rev-vdW-DF2//r2SCAN+rVV10 predicts that the reaction [C6H5O3P]H* + Ru(EtCp)2 → [C6H5O3P]Ru(EtCp)* + EtCpH (Ru(EtCp)2 = bis(ethylcyclopentadienyl)ruthenium) at a full inhibitor layer of phenylphosphonic acid (bound by PhPO3H2 + OH* → PC6H6O3* + H2O; 3.4 per nm²) on amorphous SiO₂ with 4.1 OH per 100 Å² of surface (supercell area of 1.45 nm²) (remark: not checked against measurements; from a constrained structure, not a true saddle; one patch of a glass that a learned potential made; the slab has a lower form) has a transition-state energy (relative to the separated reactants) of 1.80 eV and an activation barrier (from the adsorbed state) of 2.41 eV.

r2SCAN+rVV10 predicts that bis(ethylcyclopentadienyl)ruthenium adsorbed on a full inhibitor layer of benzaldehyde (bound by benzaldehyde → benzaldehyde*; 2.2 per nm²) on bare TiN(100) slab (supercell area of 1.78 nm²) (remark: not checked against measurements) has a molecular adsorption energy (negative if bound) of -0.88 eV.

transition-state theory on HSE06-D3(BJ)//r2SCAN+rVV10 gives tetrakis(dimethylamido)hafnium adsorbed on a full inhibitor layer of 1-hexyne (bound by BuCCH + OH* → C6H9* + H2O; 5.0 per nm²) on amorphous HfO₂ with 6.7 OH per 100 Å² of surface (supercell area of 1.19 nm²) (remark: not checked against measurements; one patch of a glass that a learned potential made; with estimated vibrations) a Arrhenius activation energy of molecular desorption (250 °C) of 0.66 eV, a log10 of the rate constant of molecular desorption in s⁻¹ (150 °C) of 11.2 and a log10 of the rate constant of molecular desorption in s⁻¹ (250 °C) of 12.7.

transition-state theory on optB88-vdW//r2SCAN+rVV10 predicts that the reaction [C5H14NSi]* + Si2Cl6 → Cl* + [C5H14NSi]Si(SiCl3)Cl2* at a full inhibitor layer of (dimethylamino)trimethylsilane (bound by SiMe3(NMe2) → SiC5H14N* + ½ H2; 2.0 per nm²) on bare W(110) slab (at a gas pressure of 10 Pa, in a 1.48 nm² simulation cell) (remark: not checked against measurements; an unconfirmed saddle; the product can fall back, so it assumes a further step that takes 1 s; with estimated vibrations) has a log10 of the net rate per site in s⁻¹, ignoring competing reactions (250 °C) of -12.5, a log10 of the net rate per site in s⁻¹, ignoring competing reactions (400 °C) of -13.0 and a log10 of the net rate per site in s⁻¹, ignoring competing reactions (550 °C) of -13.2.